Calculated properties

Within r2SCAN on r2SCAN+rVV10 geometries, an unsupported w-ZnO(10$\bar{1}$0) film (P6_3mc, 8 cation layers) (zero adsorbate coverage) (remark: not checked against measurements) is found to have a surface energy (mean of both faces) of 1.11 J/m2, an energy relative to the bulk wurtzite (P63mc) phase of 146.1 meV per cation and a magnitude of the difference between its faces' vacuum levels of 0.00 eV.
Within LDA on r2SCAN+rVV10 geometries, a Pca2_1 Hf$_{0.5}$Zr$_{0.5}$O$_{2}$ (111) slab in vacuum (3 cation layers) (P along c, Hf and Zr ordered on alternate planes, F⁻ adsorption on the positive side and F-for-O substitution on the negative side, 1 of each per 45 Å²) (remark: not checked against measurements) is found to have a surface energy (mean of both faces, relative to the crystal and free HF and H2O at 0 K) of 1.00 J/m2, an energy relative to the bulk monoclinic (P21/c) phase and free HF and H2O at 0 K of 516.4 meV per cation, an energy of the crystal that it was cut from relative to the bulk monoclinic (P21/c) phase of 43.3 meV per cation, an energy change from the bare film (per pair of charges put on the faces, taking up HF and giving off H2O, negative if favorable) of -2.915 eV and a vacuum level at the polarization's positive face minus that at its negative face of 0.33 eV.
a free-standing TiO$_{2}$(100) thin film (rutile, P42/mnm, 6 cation layers) (2×2 surface unit cell, area 54 Å², H$_{2}$O adsorbed on both sides, 3 on each) was studied in LDA on r2SCAN+rVV10 geometries (remark: the same calculation in r2SCAN+rVV10 missed its lab check), where its surface energy (mean of both faces, relative to the crystal and free H2O at 0 K) equals -0.25 J/m2 and its energy change from the bare film (per H2O taken up, negative if favorable) equals -1.490 eV.
a Pca2_1 HfO$_{2}$ (001) slab in vacuum (8 cation layers) (P along c, 1 F⁻ adsorbed on the P+ surface and 1 F substituting for O on the P− surface per 26 Å²) was studied in PBEsol on r2SCAN+rVV10 geometries (remark: not checked against measurements), where its surface energy (mean of both faces, relative to the crystal and free HF and H2O at 0 K) equals 1.11 J/m2, its energy relative to the bulk monoclinic (P21/c) phase and free HF and H2O at 0 K equals 287.6 meV per cation, its energy of the crystal that it was cut from relative to the bulk monoclinic (P21/c) phase equals 60.0 meV per cation and its vacuum level at the polarization's positive face minus that at its negative face equals -0.75 eV.
A (201) slab of PdAl (P2$_{1}$3, no. 198) (outer planes as cut: Al/Pd/Pd/Pd at depths of 0.0/0.2/0.4/0.8 Å) was studied in r2SCAN+rVV10//rev-vdW-DF2 (remark: not checked against measurements), where its surface energy (at mid-range chemical potentials) equals 2.29 J/m2.
Within GGA-PBEsol, the (132) surface of Al (Fm-3m) (unreconstructed, vicinal to (111)) (remark: not checked against measurements) is found to have a surface energy of 1.16 J/m2. When Al (Fm-3m) is measured, the mean surface energy is 1.1 J/m² (300 K, approximate).
A (100) slab of CoSi (P2$_{1}$3, no. 198) (outer planes as cut: Si/Co/Co/Si at depths of 0.0/0.1/1.3/1.4 Å) was studied in rev-vdW-DF2 (remark: not checked against measurements), where its surface energy equals 2.77 J/m2.
Within r2SCAN on r2SCAN+rVV10 geometries, a Pca2_1 ZrO$_{2}$ (100) slab in vacuum (6 cation layers) (bulk P ∥ c, 2×1 cell, adsorbate-free) (remark: not checked against measurements) is found to have a surface energy (mean of both faces) of 1.50 J/m2, an energy relative to the bulk monoclinic (P21/c) phase of 452.8 meV per cation, an energy of the crystal that it was cut from relative to the bulk monoclinic (P21/c) phase of 50.0 meV per cation and a magnitude of the difference between its faces' vacuum levels of 0.00 eV.
A (10$\bar{1}$0) slab of Ti$_{5}$Si$_{3}$ (P6$_{3}$/mcm, no. 193) (outer planes as cut: Ti2/Si2/Si2/Ti2 at depths of 0.0/0.4/1.8/2.1 Å) was studied in RPBE//rev-vdW-DF2 (remark: not checked against measurements), where its surface energy (at mid-range chemical potentials) equals 2.71 J/m2.
Within r2SCAN+rVV10//rev-vdW-DF2, the (10-10) surface of Pd2Si (P-62m) (outer planes as cut: Si/Pd/Pd/Si at depths of 0.0/0.3/1.5/1.9 Å) (remark: not checked against measurements) is found to have a surface energy (at mid-range chemical potentials) of 2.37 J/m2.
an unsupported 7-cation-layer slab model of the (0001) surface of α-Al$_{2}$O$_{3}$ (corundum, R$\bar{3}$c) (uncapped and unpassivated, modeled in a 2×2 cell, hkl referred to a 4.8 × 4.8 × 13.0 Å unit cell) was studied in one-shot HSE06 on r2SCAN+rVV10 orbitals and geometries (remark: not checked against measurements), where its surface energy (mean of both faces) equals 1.75 J/m2 and its energy relative to the bulk α (corundum, R-3c) phase equals 304.1 meV per cation.
Within LDA on r2SCAN+rVV10 geometries, a free-standing rock-salt (Fm-3m) MgO(100) slab with 8 cation layers (2×2 cell, with 2 × (O replaced by 2 F) on each face per 35 Å² cell) (remark: not checked against measurements) is found to have a surface energy (mean of both faces, relative to the crystal and free HF and H2O at 0 K) of -0.42 J/m2, an energy relative to the bulk rock salt (Fm-3m) phase and free HF and H2O at 0 K of -57.5 meV per cation, an energy change from the bare film (per O replaced by 2 F, taking up HF and giving off H2O, negative if favorable) of -1.766 eV and a magnitude of the difference between its faces' vacuum levels of 0.01 eV.
a free-standing GeO$_{2}$(110) thin film (rutile, P42/mnm, 4 cation layers) (biaxially strained by -2%, no adsorbates) was studied in PBEsol on r2SCAN+rVV10 geometries (remark: not checked against measurements), where its surface energy (mean of both faces, relative to the equally strained crystal) equals 0.95 J/m2, its energy relative to the bulk rutile (P42/mnm) phase without strain equals 324.6 meV per cation, its energy of the equally strained crystal that it was cut from relative to the bulk rutile (P42/mnm) phase without strain equals 68.3 meV per cation and its magnitude of the difference between its faces' vacuum levels equals 0.00 eV.
Within GGA-PBEsol, the (775) surface of Rh (Fm-3m) (unreconstructed, vicinal to (111)) (remark: not checked against measurements) is found to have a surface energy of 2.63 J/m2.
Within one-shot HSE06 on r2SCAN+rVV10 orbitals and geometries, an unsupported w-AlN(10$\bar{1}$0) film (P6_3mc, 8 cation layers) (zero adsorbate coverage) (remark: not checked against measurements) is found to have a surface energy (mean of both faces) of 2.37 J/m2 and an energy relative to the bulk wurtzite (P63mc) phase of 284.4 meV per cation.
Within r2SCAN on r2SCAN+rVV10 geometries, a free-standing (110) film of 10 cation layers cut from zinc blende (F-43m) GaN (indexing cell: 4.5 × 4.5 × 4.5 Å, adsorbates: none) (remark: not checked against measurements) is found to have a surface energy (mean of both faces) of 2.03 J/m2, an energy relative to the bulk wurtzite (P63mc) phase of 376.6 meV per cation, an energy of the crystal that it was cut from relative to the bulk wurtzite (P63mc) phase of 13.8 meV per cation and a magnitude of the difference between its faces' vacuum levels of 0.00 eV.